DFT results

ScIrGa (Pnma, no. 62)
functional: r²SCAN
volume-specific absorption cross-section σ_abs/V of a small sphere in H₂O (400–700 nm): 14 μm²/μm³
volume-specific absorption cross-section σ_abs/V of a small sphere in H₂O (700–1350 nm): 5.2 μm²/μm³

YScPdPt (Amm2, no. 38)
functional: r²SCAN
volume-specific absorption cross-section σ_abs/V of a small sphere in H₂O (400–700 nm): 19 μm²/μm³
volume-specific absorption cross-section σ_abs/V of a small sphere in H₂O (700–1350 nm): 7.1 μm²/μm³